{"compound": "Sb2SeTe2", "system": "2D slab, +3% biaxial strain in its plane", "method": "PBE", "remark": "doubtful", "ionization potential [eV]": 5.2}
{"compound": "GaS", "system": "sheet, on the lattice of GaSe", "method": "HSE06@PBE", "ionization potential [eV]": 6.5}
{"compound": "PbSnO2", "system": "2D slab, -0.75% uniaxial strain along a shortest lattice vector", "method": "HSE06", "remark": "doubtful: the step to a band edge, which was taken from another method's bands, may not hold here", "ionization potential [eV]": 6.3}
{"compound": "HfO2", "system": "sheet", "method": "revPBE", "ionization potential [eV]": 7.9}
{"compound": "WMo2S4TeSe", "system": "2D slab, -3% biaxial strain in its plane", "method": "PBE", "remark": "doubtful", "ionization potential [eV]": 4.8}
{"compound": "Bi2AlSbTe6", "system": "2D slab", "method": "PBEsol", "remark": "doubtful", "ionization potential [eV]": 4.9}
{"compound": "In4Se3S", "system": "sheet", "method": "PBE+D3(BJ)", "remark": "doubtful", "ionization potential [eV]": 6.1}
{"compound": "platinum disulfide (PtS2)", "system": "2D slab, +4.8% biaxial strain in its plane", "method": "HSE06@PBE", "ionization potential [eV]": 6.8}
{"compound": "MoSSe", "system": "2D slab", "method": "PBE", "remark": "doubtful", "ionization potential [eV]": 5.2}
{"compound": "Bi2InSbSe6", "system": "2D slab", "method": "LDA", "remark": "doubtful", "ionization potential [eV]": 6.0}
{"compound": "ordered WSe0.5Te1.5", "system": "2D slab, +3% uniaxial strain in its plane, at right angles to a shortest lattice vector", "method": "rev-vdW-DF2", "remark": "doubtful", "ionization potential [eV]": 4.7}
{"compound": "Sn2GeCdO4", "system": "2D slab", "method": "r2SCAN", "remark": "doubtful", "ionization potential [eV]": 4.6}
{"compound": "Sn2PtS4Se2", "system": "2D slab, -0.8% biaxial strain in its plane", "method": "r2SCAN", "ionization potential [eV]": 6.5}
{"compound": "ordered Zn0.5Cd0.5PS3", "system": "2D slab, +2% biaxial strain in its plane", "method": "PBE", "ionization potential [eV]": 6.3}
{"compound": "HfSeTe", "system": "sheet", "method": "PW91", "ionization potential [eV]": 5.3}
{"compound": "Hf2TiSnS8", "system": "sheet, +0.8% biaxial strain in its plane", "method": "PBE", "ionization potential [eV]": 6.3}
{"compound": "Hf2ZrS4Se2", "system": "2D slab, +0.8% uniaxial strain along a shortest lattice vector", "method": "HSE06@PBE", "ionization potential [eV]": 6.6}
{"compound": "vanadium diselenide (VSe2)", "system": "2D slab, on the lattice of MoSe2", "method": "HSE06", "ionization potential [eV]": 6.2}
{"compound": "MoS2", "system": "sheet, -1.6% uniaxial strain in its plane, at right angles to a shortest lattice vector", "method": "HSE06", "ionization potential [eV]": 6.3}
{"compound": "TiSSe", "system": "2D slab", "method": "HSE06", "ionization potential [eV]": 6.7}
{"compound": "HfSn3S8", "system": "2D slab", "method": "LDA", "ionization potential [eV]": 6.8}
{"compound": "Bi2Se2Te", "system": "sheet, +2% biaxial strain in its plane", "method": "PBE", "ionization potential [eV]": 6.0}
{"compound": "MnBi2Se4", "system": "2D slab", "method": "RPBE", "ionization potential [eV]": 5.2}
{"compound": "ordered AlSe0.5S0.5", "system": "2D slab, +2% biaxial strain in its plane", "method": "LDA", "ionization potential [eV]": 6.0}
{"compound": "gallium arsenide (GaAs)", "system": "2D slab", "method": "LDA", "ionization potential [eV]": 5.4}
{"compound": "ordered Ga0.5Al0.5Te", "system": "2D slab, +0.8% biaxial strain in its plane", "method": "r2SCAN", "remark": "doubtful", "ionization potential [eV]": 5.7}
{"compound": "ordered GeTe0.75S0.25", "system": "2D slab, +1.6% biaxial strain in its plane", "method": "MS2", "ionization potential [eV]": 4.6}
{"compound": "BiSbSe3", "system": "sheet, +2% uniaxial strain along a shortest lattice vector, other dimensions held", "method": "LDA", "remark": "doubtful", "ionization potential [eV]": 6.0}
{"compound": "ordered W0.5Mo0.5Se2", "system": "2D slab", "method": "HSE06@PBE", "ionization potential [eV]": 5.4}
{"compound": "ordered GaTeCl0.5I0.5", "system": "2D slab, +0.75% biaxial strain in its plane", "method": "PBEsol", "remark": "doubtful", "ionization potential [eV]": 6.1}
{"compound": "GeSe", "system": "sheet, +0.8% biaxial strain in its plane", "method": "PBEsol", "ionization potential [eV]": 4.4}
{"compound": "PtSSe", "system": "2D slab", "method": "PBEsol", "remark": "doubtful", "ionization potential [eV]": 5.6}